Calculated properties

With DD-r²SCAN, we obtain for Mg on Al's site next to N on O's site in rhombohedral LaAlO3 [R-3c] (in its lowest form at each charge) (remark: rough, as the host's stress is far from linear; the supercell may bias an open shell's anisotropy; not checked against measurements) a ∂E^f/∂ε_biax, (001) plane, tensile ε > 0, q = +3, E_F = VBM of -259 meV/%, a minimum ∂E_form/∂ε over orientations, uniaxial tension along [100] with lateral relaxation, charge state +3, Fermi level at E_v of -184 meV/% and a max. dE_f/dε over orientations (uniaxial stress ∥ [100], tensile ε > 0, q = +3, E_F = E_VBM) of 149 meV/%.
With DFT-HSE06, we obtain for a La–Ti defect pair (La_Hf–Ti_Hf) in HZO [Pc] (an ordered alloy, in its lowest form at each charge) (remark: the pair may not be bound; the supercell may bias an open shell's anisotropy; not checked against measurements) a ∂E^f/∂ε_biax, (001) plane, tensile ε > 0, q = -2, E_F = VBM of -228 meV/% and a linear coefficient of E_f(ε) for uniaxial stress in the [100] direction, ε > 0 in tension, charge state -2, ε_F at the VBM of -32 meV/%.
Calculations on a Ca–N defect pair (Ca_Al–N_O) in alpha-alumina (in its lowest form at each charge) with DFT-r2SCAN (remark: the supercell may bias an open shell's anisotropy; not checked against measurements) yield a ∂E^f/∂ε_biax, (001) plane, tensile ε > 0, q = -1, E_F = VBM of -530 meV/%, a minimum ∂E_form/∂ε over orientations, uniaxial tension along [100] with lateral relaxation, charge state -1, Fermi level at E_v of -190 meV/% and a max. dE_f/dε over orientations (uniaxial stress ∥ [100], tensile ε > 0, q = -1, E_F = E_VBM) of -186 meV/%.
Calculations on a Ca–N defect pair (Ca_Ga–N_O) in monoclinic gallium oxide (in its lowest form at each charge) with DFT-r2SCAN (remark: the supercell may bias an open shell's anisotropy; not checked against measurements) yield a ∂E^f/∂ε_biax, (001) plane, tensile ε > 0, q = +3, E_F = VBM of -222 meV/% and a linear coefficient of E_f(ε) for uniaxial stress in the [100] direction, ε > 0 in tension, charge state +3, ε_F at the VBM of 4 meV/%.
With DD-r²SCAN, we obtain for a C–Ge defect pair (C_O–Ge_Si) in alpha-quartz silica [P3_221] (in its lowest form at each charge) (remark: the supercell may bias an open shell's anisotropy; not checked against measurements) a ∂E^f/∂ε_biax, (001) plane, tensile ε > 0, q = -1, E_F = VBM of -63 meV/%, a minimum ∂E_form/∂ε over orientations, uniaxial tension along [100] with lateral relaxation, charge state -1, Fermi level at E_v of -50 meV/% and a max. dE_f/dε over orientations (uniaxial stress ∥ [100], tensile ε > 0, q = -1, E_F = E_VBM) of -15 meV/%.